| Formula | Symmetry | Case | Functional | Remark | Result | experiment |
|---|---|---|---|---|---|---|
| Sr3Be3SbAs2H3 | R3 | - | PBEsol+D3(BJ) | - | calculated band-gap energy 1.39 eV | - |
| monoclinic CsRbAgSb | #11 | - | PBEsol | - | lowest ω_opt(Γ) (< 0 if imaginary) 35.72 cm⁻¹ | - |
| CaCsSCl | R3m | on the lattice of CaTlSCl | HSE06 | - | calculated direct band gap 4.325 eV | - |
| rhombohedral Cd₃BeS₂Te₂ | #160 | - | PET-OMAD-S (machine-learned potential) | - | elastic constant C44 14.71 GPa; Hill-averaged Poisson ratio 0.348; longitudinal wave velocity of the polycrystalline aggregate 3.792 km/s; transverse sound velocity vt of the polycrystalline aggregate 1.830 km/s; Debye temperature ΘD from the average sound velocity 206.3 K | - |
| monoclinic CaP₂ | #11 | on the lattice of CaAs2 | PBEsol | - | nearest-neighbor distance averaged over all atoms 2.523 angstrom; ⟨d⟩ from the P site to its 2 NNs 2.309 angstrom | - |
| AgInSnO4 | I-4 | - | r2SCAN+D3(BJ) | doubtful: it relaxed to a cell whose proportions differ from the given one's by over 8% | electron effective mass m* 0.26 m₀ | - |
| L12 FePd₃ | #221 | - | vdW-DF-cx | - | magnetic moment 1.07 μB/atom | saturation moment per atom 1.09 μB (Cu3Au type, 0 K, ordered state) |
| orthorhombic WCuAl | #74 | on the lattice of TaCuAl | optB88-vdW | - | DOS near EF (about ±0.2 eV) 0.353 states/eV per atom | - |
| tetragonal Ni₄GeSi | #99 | - | LDA | - | atomic volume 11.3 Å3/atom | - |
| tetragonal TiCoPtGa | #119 | at 2 GPa | HSE06 | - | calculated band-gap energy 0.00 eV | - |
| trigonal Rb₆OPo₂ | #164 | - | PET-MAD-S 1.6 (machine-learned potential) | - | incompressibility 14 GPa | - |
| monoclinic Nb₅Pt | #12 | - | PET-MAD-S 1.6 (machine-learned potential) | - | incompressibility 151 GPa | - |
| orthorhombic Pt₂CuIn | #47 | - | r2SCAN | - | DOS near EF (about ±0.2 eV) 0.244 states/eV per atom; mean magnitude of the group velocity on the Fermi surface 9.466 10⁵ m/s; free-carrier plasma energy averaged over all directions 6.415 eV; bulk resistivity × MFP, directional mean 12.43 10⁻¹⁶ Ω m²; energy per atom referenced to the I4/mmm structure 46.03 meV/atom | - |
| TaMoW2 | Fm-3m | - | PBEsol | - | atomic volume 16.0 Å3/atom | - |
| β-PbO | Pbcm | -0.5% biaxial strain in the (100) plane | LDA | without LO-TO splitting | highest optical phonon frequency at Γ 424 cm⁻¹ | - |
| orthorhombic Sn₂Ge₄SiC | #42 | +2.4% uniaxial strain along [001] | r2SCAN+D3(BJ) | - | DOS near EF (about ±0.2 eV) 0.035 states/eV per atom | - |
| Nb2Co2NiAl | P2/m | - | r2SCAN | - | DOS near EF (about ±0.4 eV) 0.807 states/eV per atom; frequency of the highest optical mode at Γ in the computed cell 416.9 cm⁻¹ | - |
| Ti2W | I4/mmm | - | HSE06 | - | DOS near EF (about ±0.2 eV) 1.119 states/eV per atom; mean magnitude of the group velocity on the Fermi surface 3.347 10⁵ m/s | - |
| monoclinic SrCa₂Cd₃O₆ | #12 | - | PBEsol | - | static dielectric constant κ 19.8 | - |
| orthorhombic Ti₂AuB₂ | #65 | - | SOGGA | - | atomic volume 11.4 Å3/atom | - |
| cubic TiAuIn | #216 | - | WC | without LO-TO splitting | highest optical phonon frequency at Γ 202 cm⁻¹ | - |
| monoclinic WMo₂S₂Se₄ | #8 | +1.2% uniaxial strain along [010] | r2SCAN+D3(BJ) | without LO-TO splitting | highest optical phonon frequency at Γ 410 cm⁻¹ | - |
| triclinic YAlIn₂F₈ | #2 | - | r2SCAN | - | heat of formation -3.36 eV/atom | - |
| rhombohedral In₂PbCl₆ | #146 | - | PBEsol | - | static dielectric constant κ 14.5 | - |
| tetragonal RuAuZn₂ | #123 | - | HSE06 | - | incompressibility 168 GPa | - |
| hexagonal RuWP₂ | #194 | - | r2SCAN | - | calculated band-gap energy 0.00 eV | - |
| orthorhombic TiNbB₄ | #51 | 2 + 2 superlattice | rVV10 | - | atomic volume 9.0 Å3/atom | - |
| hcp Au | P63/mmc | -1% uniaxial strain along [11-20] | EAM (force field) | - | lowest ω_opt(Γ) (< 0 if imaginary) 45.86 cm⁻¹ | - |
| BaSrMo2O8 | Pm | +1.6% biaxial strain in the (100) plane, other dimensions held | r2SCAN | - | lowest ω_opt(Γ) (< 0 if imaginary) 41.23 cm⁻¹ | - |
| Ca2PdAuP2 | P-6m2 | - | r2SCAN | - | ρ(300 K) 15.8 micro-ohm cm | - |
| orthorhombic SrLaLiSSe₂ | #63 | - | r2SCAN | without LO-TO splitting | highest optical phonon frequency at Γ 423 cm⁻¹ | - |
| SnGeS2 | Pm | - | mBEEF | - | electron effective mass m* 0.32 m₀ | - |